DFT results

* MgLa3 (Pm-3m): r²SCAN formation energy -0.04 eV/atom
* AuAg2Sn3 (Cmmm): WC formation energy 0.02 eV/atom
* K2LiBiCl6 (P4/mmm): PET-OMat-S (machine-learned potential) formation energy -1.65 eV/atom
* PdFe (P-6m2): BLYP formation energy 0.02 eV/atom
* SnTiS4 (P2/m): PBE+D3(BJ) formation energy -0.89 eV/atom
* ordered MoGe0.5Si1.5 (Amm2): PW91 (remark: doubtful: it includes the strain energy of another functional's geometry) formation energy -0.33 eV/atom
* CsAgO (I4/mmm): SevenNet-0 (machine-learned potential) formation energy -0.80 eV/atom
* Re3Fe3Pt2 (Amm2): GGA-PBE (remark: doubtful: it includes the strain energy of another functional's geometry) formation energy -0.04 eV/atom
* BeCd4Zn3Te8 (Pm): PET-MAD-S 1.6 (machine-learned potential) formation energy -0.54 eV/atom
* KNbCl6 (P21): revPBE (remark: doubtful: it includes the strain energy of another functional's geometry) formation energy -1.43 eV/atom
* LaYGa2O6 (P4/mmm): revPBE (remark: doubtful: it includes the strain energy of another functional's geometry) formation energy -2.38 eV/atom
* HfNiSi2 (Pmm2): AM05 (remark: doubtful: it includes the strain energy of another functional's geometry) formation energy -0.53 eV/atom